r2SCAN+rVV10 predicts that Sn$_{2}$AlAgEu$_{2}$ in P3m1 (remark: the magnetic order is undecided) has a net magnetic moment μ of 2.35 μ_B/atom. DFT-r2SCAN predicts that Al$_{3}$Fe$_{4}$Mn$_{3}$V$_{2}$ in P-3m1 has a maximum atomic magnetic moment μ$_{max}$ of 3.17 μ_B, a saturation magnetization of 0.00 T, an unsigned degree of spin polarisation at E$_{F}$ of 0.0 % and an energetic preference for ferromagnetism over the lowest-lying alternative ordering of -188 meV per magnetic atom.